Calculated properties

amorphous phase of InGaZnO4 (270 K/ps quench), Ga atom (bonded to 4 O; 3.31 Å from the defect) at an O vacancy (charge 0; the missing O was bonded to 2 In and 2 Zn; nearest metals In at 1.4 Å, Zn at 2.0 Å, Zn at 2.0 Å, Zn at 3.3 Å and Ga at 3.3 Å) by HSE06 on r²SCAN geometries (remark: such values missed their lab check; a learned potential made the glass; the structure isn't a minimum in HSE06; includes a lasting rearrangement of the glass; the sign means little, as η is near 1) → gallium-71 quadrupolar coupling C_Q -13.8 MHz